r2SCAN+rVV10 predicts that Er11Co4Al9 (space group Cmmm, #65) has a Wad on Cu(001) (r²SCAN+rVV10) of 1.11 J m-2. r2SCAN+rVV10 predicts that LiTiAl6 (space group Fm-3m, #225) (partner: Cu(001), face: (0 0 1)) has a Wad on Cu(001) (r²SCAN+rVV10) of 3.27 J m-2 and a wetting ratio with the copper (001) surface calculated using r2SCAN with the rVV10 van der Waals correction of 0.799. r2SCAN+rVV10 gives ThTaN3 (space group Pnma) (partner: Cu(001), face: (1 0 0)) a Wad on Cu(001) (r²SCAN+rVV10) of 1.80 J m-2, a wetting ratio with the copper (001) surface calculated using r2SCAN with the rVV10 van der Waals correction of 0.44 and a Cu(001) interface energy σ_int from r2SCAN+rVV10 of 2.01 J m-2. r2SCAN+rVV10 predicts that Ba2HfO4 (space group I4/mmm) (partner: Cu(001)) has a Wad on Cu(001) (r²SCAN+rVV10) of 0.90 J m-2.